Computed values

Task: estimate the PBE+D3(BJ) result for neutral V_Se (site 1 of 3) in Hf2TiSe6 (space group P-3m1, no. 164) (supercell of 36 atoms) (remark: doubtful).
Answer: electronic density of states near the Fermi level (within about 0.4 eV) 0.310 states/eV per atom

Q: What does BLYP give for VWN2(1 0 0) (space group Imm2, no. 44) (thickness t = 7.0 Å) (remark: doubtful: it includes the strain energy of another functional's geometry)?
A: The specific surface energy is 2.01 J m⁻².

Task: estimate the DFT (PBE) result for La2YNbO7 (space group Ama2, no. 40).
Answer: volumetric mass density 5.950 g/cc, ⟨dNN⟩ 2.130 Å, lattice constant a 7.747 Å, cell length b 7.560 Å, c-axis lattice parameter 10.89 Å and mean bond length at the La site for 4-fold coordination 2.428 Å

Task: estimate the PBE+D3(BJ) result for neutral S_Se in NbWS2Se2 (space group P-6m2, no. 187) (supercell of 24 atoms).
Answer: average outward relaxation of the first-neighbor shell around the defect -0.022 Å and largest host-atom relaxation distance 0.022 Å

Task: estimate the DFT (PBEsol) result for SrMn2P2(11-20) (space group P-3m1, no. 164) (thickness t = 3.8 Å).
Answer: electronic density of states near the Fermi level (within about 0.2 eV) 0.662 states/eV per atom, spin polarisation near the Fermi level -12.25 % and largest on-site spin moment 2.833 μ_B

Task: estimate the HSE06@PBE result for a (110) film of ZnSe (about 12 Å thick, with Te for the outermost Se).
Answer: E_vac − E_VBM 5.58 eV

Q: What does DFT (PBE) give for TiSiO4(1 0 0) (space group Cmmm, no. 65) (thickness t = 12.6 Å)?
A: The ⟨dNN⟩ is 1.794 Å, the vertical distance between the film's topmost and bottommost nuclei is 12.20 Å and the shortest nearest-neighbor distance is 1.692 Å.

Task: estimate the DFT (PBEsol) result for ordered Ta0.5Nb0.5As0.5P0.5(0 1 0) (space group Imm2, no. 44) (thickness t = 5.1 Å).
Answer: specific surface energy 2.86 J m⁻²